Calculated properties

Q: What does vdW-DF-cx give for hexagonal ZrSiC2 (No. 186)?
A: The energy of formation is -0.02 eV per atom.

Q: What does PET-OMAD-S (machine-learned potential) give for La2Sc2GeSi (I4mm)?
A: The energy of formation is -0.66 eV per atom.

Q: What does DFT-PBEsol give for tetragonal NiPtAg2Co4 intermetallic (No. 123)?
A: The energy of formation is 0.37 eV per atom.

Task: estimate the DFT-PBEsol result for tetragonal lithium indium antimonide (Li2InSb) (No. 123).
Answer: energy of formation -0.36 eV per atom

Q: What does DFT-PBE give for TiNb (R-3m)?
A: The energy of formation is 0.17 eV per atom.

Task: estimate the DFT-PBE result for trigonal Ga3SbBi2 (No. 156).
Answer: energy of formation -0.05 eV per atom

Task: estimate the DFT-PBE result for Ti4IrAg3 (P4/mmm) (remark: doubtful: it includes the strain energy of another functional's geometry).
Answer: energy of formation -0.10 eV per atom

Q: What does MACE-MPA-0 (machine-learned potential) give for monoclinic tantalum niobium titanium carbide (Ta3NbTi2C6) (No. 5)?
A: The energy of formation is -0.76 eV per atom.

Q: What does DFT-PBEsol give for CaSrTi2O6 (P4/mmm)?
A: The energy of formation is -3.20 eV per atom.

Task: estimate the PET-OMat-S (machine-learned potential) result for hexagonal BaLa2Zr intermetallic (No. 187).
Answer: energy of formation 0.25 eV per atom

Q: What does PET-OMat-S (machine-learned potential) give for rhombohedral nickel cobalt silicide (NiCo3Si4) (No. 146)?
A: The energy of formation is -0.57 eV per atom.

Q: What does DFT-PBE give for rhombohedral CuAlNI (No. 160)?
A: The energy of formation is 0.25 eV per atom.

Task: estimate the SevenNet-0 (machine-learned potential) result for monoclinic strontium tin sulfide (SrSnS2) (No. 14).
Answer: energy of formation -1.29 eV per atom

Q: What does DFT-PBEsol give for trigonal TaW3S4Se4 (No. 156) (remark: doubtful: it includes the strain energy of another functional's geometry)?
A: The energy of formation is -0.82 eV per atom.

Q: What does DFT-PBE give for SnHfGe2 (R3m)?
A: The energy of formation is 0.27 eV per atom.

Q: What does DFT (r2SCAN) give for cubic strontium calcium hafnium oxide (SrCaHf2O6) (No. 225) (remark: doubtful)?
A: The energy of formation is -3.54 eV per atom.